{"formula": "Pd₃V", "sg": "Pm3̄m", "case": "+2.25% uniaxial strain along [111]", "xc": "r2SCAN+SOC", "remark": "not the ground state; doubtful", "total magnetic moment per atom [μB/atom]": 0.34}